Mn8Os2SiGe (space group C2/m) | HSEsol (remark: doubtful: it includes the strain energy of another functional's geometry) | alloy formation enthalpy from the Cmmm parent compounds Mn4OsGe and Mn4OsSi: -4.021 meV atom⁻¹